According to r2SCAN on HSE06 geometries, Te on As's site next to a vacancy of Ga in zinc-blende GaAs (space group F-43m) (charge 0, spin 1, about C3v symmetry, nucleus: Ga with 4 As at 2.44 to 2.47 Å, 2.44 Å from the atom with the most spin, mean of 3 alike) (remark: the ground state is unsure; probably depends on the cell's size; the isotropic part lacks core polarization; in a test radical the isotropic part was over 25% off the all-electron value) has an A<sub>iso</sub>(⁶⁹Ga) of -17.5 MHz and a b(⁶⁹Ga) (axial hf term, A∥ = a + 2b) of 0.96 MHz. At the DFT-HSE06 level, Mn<sub>Ga</sub>-O<sub>N</sub> in gallium nitride (charge +1, spin 2, about Cs symmetry, nucleus: Ga with 4 N at 1.93 to 1.95 Å, 3.23 Å from the atom with the most spin, mean of 2 alike) (remark: the isotropic part lacks core polarization) shows an A<sub>iso</sub>(⁶⁹Ga) of 15.4 MHz and a b(⁶⁹Ga) (axial hf term, A∥ = a + 2b) of 1.12 MHz. At the PBEsol on HSE06 geometries level, Fe<sub>Ga</sub>-N<sub>O</sub> in beta-gallium oxide (space group C2/m) (charge +1, spin 5/2, on the Ga site with 6 O at a mean 2.00 Å and the O site with 3 Ga at a mean 1.87 Å, about Cs symmetry, nucleus: Ga with 3 O at 1.83 to 1.86 Å and 1 N at 1.96 Å, 3.39 Å from the atom with the most spin, mean of 2 alike) (remark: the isotropic part lacks core polarization) shows an A<sub>iso</sub>(⁶⁹Ga) of 6.81 MHz and a b(⁶⁹Ga) (axial hf term, A∥ = a + 2b) of 0.73 MHz. At the PBEsol on HSE06 geometries level, a substitutional Tc impurity at the Ga site in zinc blende GaP (space group F-43m, No. 216) (charge -1, spin 1/2, about C3v symmetry, nucleus: Ga with 4 P at 2.34 to 2.37 Å, 3.93 Å from the atom with the most spin, mean of 3 alike) (remark: the isotropic part lacks core polarization) shows an A<sub>iso</sub>(⁶⁹Ga) of 261 MHz and a b(⁶⁹Ga) (axial hf term, A∥ = a + 2b) of 5.94 MHz.